Calculated properties

[r²SCAN] a-InGaZnO4 (cooling rate 270 K/ps), O atom (bonded to 2 In and 2 Zn; 2.74 Å from the defect) at an O vacancy holding two H (charge +2; as one H on metal and a hydroxyl; the missing O was bonded to 2 Ga and 1 Zn; nearest metals Ga at 1.8 Å, Zn at 1.9 Å, Ga at 2.4 Å, In at 2.8 Å and Zn at 3.6 Å) (remark: such values missed their lab check; a learned potential made the glass; includes a lasting rearrangement of the glass): ¹⁷O QCC (C_Q) = -2.46 MHz, ηQ = 0.30